* reaction Ni(CH2CHCH2)(Cp)* → Ni(CH2CHCH2)* + (Cp)* on Si-terminated NiSi2(111) precovered with 5.2 H per nm², A = 1.15 nm²: rev-vdW-DF2 (remark: DFT didn't follow the whole path) dTS(Ni-C), breaking bond 1.99 Å, absolute value of the transition-state imaginary frequency, frozen slab 67 cm⁻¹, net Bader charge of the adsorbate at the transition state -0.71 e, ZPE difference between transition state and initial state -0.05 eV
* free-standing 8-cation-layer (0001) slab of hexagonal P-3m1 La2O3, orientation given in the axes of a 3.9 × 3.9 × 6.1 Å cell, both faces clean: r2SCAN+rVV10 (remark: not checked against measurements) mean cation q_Bader (cation layer 1 from the surface, two-face average) 2.08 e, mean cation q_Bader (cation layer 2 from the surface, two-face average) 2.08 e, mean cation q_Bader (cation layer 3 from the surface, two-face average) 2.08 e, mean cation q_Bader (cation layer 4 from the surface, two-face average) 2.08 e
* α-cristobalite SiO2(101) with 4.9 single silanols per nm², loss peak (mostly the O-H stretch of weakly hydrogen-bonded OH bonded to Si; the lower in wavenumber of 2 such) in the infrared difference spectrum (after less before, reacting groups only, field normal to the surface, 20 cm-1 line width) of the step O-H* + HfCp2Cl2 → O-Hf(C5H5)2Cl* + HCl, 1.6 nm² cell: r2SCAN+rVV10 (remark: such values missed their lab check in r2SCAN+rVV10; the product may have lower forms) band position (harmonic approximation) 3697 cm⁻¹
* Ru(cymene)(chd) adsorbed on Ru(0001) precovered with 5.0 O per nm², 1.59 nm² cell, chd: 1,3-cyclohexadiene, cymene: p-cymene: RPBE//rev-vdW-DF2 (remark: the same calculation in rev-vdW-DF2 missed its lab check on clean surfaces) adsorption energy ΔE_ads (exothermic negative) 0.54 eV, ΔΔE_ads vs. clean surface (positive = weaker binding) -0.50 eV
* Sn_Al at the Σ3 (111)[1-10] STGB in CsCl-type NiAl, lowest-energy site, one solute atom per 0.57 nm²: r2SCAN minimum Sn-Ni distance from the solute 2.65 Å, minimum Sn-Al distance from the solute 2.99 Å, Bader charge of the tin solute 0.23 e, Voronoi atomic volume of segregated Sn 14.8 Å3
* β-trisilicon tetranitride (No. 176), complex formed by hafnium replacing silicon and oxygen replacing nitrogen, charge 0, spin 1/2, on the N site with 3 Si at a mean 1.73 Å, about Cs symmetry, nucleus: Si with 4 N at 1.73 to 1.74 Å, 4.64 Å from the atom with the most spin: r2SCAN on HSE06 geometries (remark: this charge is never the stable one; the isotropic part lacks core polarization) isotropic hyperfine interaction with the ²⁹Si nucleus -50.2 MHz, anisotropic part b of the silicon-29 hyperfine interaction (where A∥ = a + 2b) -2.78 MHz
* monoclinic HfO2 (P21/c), F on O's site next to S on O's site, charge 0, spin 1/2, on the O site with 3 Hf at a mean 2.08 Å and the O site with 3 Hf at a mean 2.08 Å, about C1 symmetry, nucleus: F with 3 Hf at 2.14 to 2.30 Å, part of the defect, 2.3 Å from the atom with the most spin: HSE06 (remark: this charge is never the stable one; in a test radical the isotropic part was over 25% off the all-electron value) ¹⁹F isotropic hfc constant 67.0 MHz, anisotropic ¹⁹F hyperfine constant b (A∥ = a + 2b) 15.9 MHz
* low-density a-InGaZnO4 model with ρ = 5.24 g·cm⁻³, Zn atom (neighbours O at 1.96, 2.00, 2.01 and 2.06 Å; nearest metal In at 3.00 Å; 5.05 Å from the defect) at an O vacancy holding one H (charge 0; as H on metal; the missing O was bonded to 2 In and 1 Ga; nearest metals Ga at 1.9 Å, In at 2.3 Å, In at 2.4 Å, In at 2.9 Å and Ga at 3.2 Å): LAK on r2SCAN geometries (remark: not checked against measurements; a learned potential made the glass; the isotropic part lacks core polarization; this form is never the stable one in HSE06) isotropic HFCC of ⁶⁷Zn 27.0 MHz, ⁶⁷Zn hyperfine principal value (smallest in magnitude) 25.7 MHz, ⁶⁷Zn hyperfine principal value (intermediate in magnitude) 25.9 MHz, largest-magnitude principal value of the ⁶⁷Zn hyperfine tensor 29.3 MHz
* TiN(001)/m-ZrO2(010)/TiN(001) (+5.5 O/nm²), O atom (bonded to 2 Zr at 1.91 to 2.05 Å with an angle of 139°; 1.6 Å from the defect's centre; 2.6 Å into the monoclinic ZrO2(010) from the electrode's outer plane) at an O vacancy (4.2 Å into the monoclinic ZrO2(010) from the electrode's outer plane) in a stack: LAK ΔSCF on r2SCAN geometries (remark: atoms' shifts narrowly missed their lab check; one small model of the interface) O 1s CLS vs. the same atom with the defect absent 0.66 eV
* Ta(CH3)3Cl2* on Al3Ta(110) (Al-terminated) with 17.2 H per nm² pre-adsorbed, A = 1.4 nm²: optB88-vdW//rev-vdW-DF2 (remark: the same calculation in rev-vdW-DF2 missed its lab check on clean surfaces; the surface itself rearranges; the layer rearranges into a higher form than its reference, and a lower one may exist; the search may have missed a lower arrangement of the layer; may include a further rebuilding of the surface) adsorption energy ΔE_ads (exothermic negative) -0.77 eV, ΔΔE_ads vs. clean surface (positive = weaker binding) -0.11 eV
* Si4O5N2 on (001)-oriented Si, Si atom (bonded to 1 H at 1.48 Å, 1 N at 1.71 Å and 2 Si at 2.32 to 2.33 Å; bonded to the added H; 1.3 Å into the Si from the interface) at interstitial H (charge +1; 0.1 Å into the Si from the interface) in a stack: HSE06 ΔSCF (remark: atoms' shifts narrowly missed their lab check; one small model of the interface; includes a wider rearrangement of the stack; atoms move off their sites; the frozen core made Si's shifts 12% too large in test molecules) Si 2p core-level binding-energy shift ΔEB from the average peak position inside the pristine silicon 0.79 eV
* N_O defect near the interface between amorphous HfO2 and the amorphous In3GaZn2O8 beneath it, in the amorphous In3GaZn2O8, 6.4 Å away from interface 1: r2SCAN (remark: one site in one model; shallow levels aren't counted; includes a wider rearrangement of the stack; a more oxidized form may be more stable; its depth differs with its charge) stable charge state at the VBM of amorphous In3GaZn2O8 5 e
* pristine p(2×2)-reconstructed Ge(100) with buckled dimers, Si atom (bonded to 4 O) of intact adsorbed Si(OEt)4, surface coverage 0.78 nm⁻²: PBEsol ΔSCF on r2SCAN+rVV10 geometries (remark: not checked against measurements) core-level Si 2p3/2 binding-energy shift (relative to Si bonded to 4 O in gaseous Si(OEt)4) 0.23 eV
* vitreous GeSe, reaction Ge-Se + HF → Ge-F + H-Se of one molecule with one Ge-Se bond, at a typical bond of length 2.4 Å, where the Ge under attack has 2 Se and 2 Ge neighbors and the departing Se has 2 Ge, at 96° to the bond: r2SCAN+rVV10 (remark: not checked against measurements; a learned potential made the glass) energy of the unreacted molecule adjacent to the bond vs. the isolated molecule and guest-free glass -0.38 eV
* aqueous cleavage of the Si-O bond of Si(OH)3-OB(OH)3⁻ (a cluster model of borosilicate glass) by HF2⁻ with NH4⁺, 3 more waters included explicitly, 1 mol dm⁻³ etchant with its components already associated, proceeds associatively: r2SCAN-D4/SMD//B3LYP-D4 (remark: this method missed its lab check; the change with temperature is unreliable) log10 k (Eyring, per bond, k in s⁻¹, 80 °C, 1 M preassociated etchant) 5.8
* monoclinic (P21/c) ZrO2 with Al on 6.25% of the cation sites and Ta on 6.25% of the cation sites, clamped to the polar phase's (001) plane at -2% biaxial strain, in its own lowest orientation, one quasi-random Zr28Al2Ta2O64 cell: LDA (remark: not checked against measurements) relative energy (polar Pca2_1 film = 0) -34.9 meV per formula unit
* amorphous In-Ga-O with In:Ga = 1:5, O atom (bonded to 1 In and 2 Ga at 1.85 to 2.09 Å), defect-free, melt-quenched sample 6: LAK on r2SCAN geometries (remark: such values missed their lab check; a learned potential made the glass) C_Q(¹⁷O) 5.60 MHz
* vapor-phase GeH2 insertion into a bond of SiCl(CH3)3 producing CH3Si(CH3)2GeH2Cl: CCSD(T)//ωB97X-D3(BJ) (remark: the same calculation in ωB97M-V missed its lab check on activation energies; its basis overbinds saddles with such heavy atoms, so the barrier is probably too low) ΔH‡(298 K) relative to separated reactants on the singlet surface 18.7 kJ mol⁻¹
* amorphous In-Zn-O with In:Zn = 5:1, Zn atom (bonded to 5 O; 2.66 Å from the defect) at interstitial H (charge +1; as a hydroxyl; nearest metals Zn at 2.4 Å, In at 2.6 Å, Zn at 2.7 Å, In at 2.7 Å and In at 2.8 Å): r2SCAN (remark: not checked against measurements; a learned potential made the glass; without the cell's charged background, about 0.2 eV higher per unit of positive charge; with the core hole its sign may differ) Zn 1s XPS binding energy shift (initial-state approximation) referenced to the mean of all Zn sites in the defect-free film 0.01 eV, ΔEB(Zn 1s, initial state) with respect to the same site in the defect-free cell 0.20 eV
* c-boron monoarsenide, chromium replacing boron, most stable configuration of each charge state: r2SCAN (remark: not checked against measurements) Ω_rel for q = +1 with EF at the valence-band maximum 15.6 Å3, relaxation volume of the defect with charge +1, electron chemical potential at the CBM 14.5 Å3, strain derivative of the defect formation energy, dE_f/dε, for biaxial tension in the (001) plane, q = +1, EF at the VBM -211 meV/%, formation energy change per unit tensile strain under [110] uniaxial stress, q = +1, EF at the valence band maximum -104 meV/%
* a-InGaZnO (In:Ga:Zn = 10:1:1), In atom (with a share of the trapped electrons; neighbours O at 2.25, 2.26, 2.26 and 2.36 Å; nearest metal Zn at 3.04 Å; 1.9 Å from the defect) at an O vacancy with one H 2.6 Å away (charge -1; as H on metal; the missing O was bonded to 3 In; the metals nearest to the vacant site are In at 1.9 Å, In at 2.2 Å, In at 2.3 Å, In at 2.9 Å and Zn at 3.2 Å): LAK on r2SCAN geometries (remark: such values missed their lab check, which had only other elements; a learned potential made the glass; it may ionize in a larger cell; metals trap two of the electrons, and in HSE06 such forms are almost never as stable as charge +1) ¹¹⁵In nuclear quadrupole coupling constant (C_Q) -212 MHz, EFG tensor asymmetry 0.76
* a-InGaZnO (In:Ga:Zn = 1:1:4), Ga atom (bonded to 4 O; 2.65 Å from the defect) at interstitial H (charge -1; as H on metal; nearest metals Zn at 1.6 Å, Ga at 2.2 Å, Ga at 2.6 Å, Ga at 3.0 Å and Zn at 3.1 Å): r2SCAN (remark: not checked against measurements; a learned potential made the glass; usually not the lowest form at this charge; includes a lasting rearrangement of the glass; without the cell's charged background, about 0.2 eV higher per unit of positive charge; with the core hole its sign may differ) Ga 1s XPS binding energy shift (initial-state approximation) referenced to the mean of all Ga sites in the defect-free film 0.14 eV, ΔEB(Ga 1s, initial state) with respect to the same site in the defect-free cell -0.04 eV
* oxygen vacancy in amorphous indium–tin oxide (In:Sn atomic ratio 9:1), Fermi level at the conduction band minimum (CBM), statistics over 17 possible electron trap sites: HSE06 (relaxed in HSE06) (remark: a learned potential made the glass; not checked against measurements) percentage of sites with q = +2 as the lowest-energy charge state 100 %
* Si(111), with one H on each top Si atom, etch step (*Si)SiBr3 + H(g) → *Si• + SiHBr3(g) (H• breaking the last Si-Si back bond), 1.15 nm² cell: HSE06-D3(BJ)//r2SCAN+rVV10 with a ωB97M-V cluster correction (remark: r2SCAN+rVV10 missed its lab check on barriers; for an etchant aimed at that atom, though a free one may go elsewhere; no saddle was found; semilocal DFT tends to lower or remove radicals' barriers) maximum energy increase from any state to any later state along the reaction path, counting desorption 0.45 eV